First-principles data

Compound & Symmetry & Case & Theory & Near-Fermi-level density of states (DOS, window half-width ≈ 0.2 eV) [states/eV per atom] \\
\hline
Au2Ag2SnSb & I4mm & on the lattice of Au2Cu2SnSb & DFT (PBEsol) & 0.297 \\